Computed values

Calculations on Mo2SSe3 [Pmc21] with HSE06+D3 yield an a of 3.230 Å, a b lattice parameter of 5.591 Å, a lattice parameter c of 12.98 Å, a D_calc of 6.530 g/cm^3, an average distance from each atom to its closest neighbor of 2.443 Å and a mean layer spacing of 6.490 Å.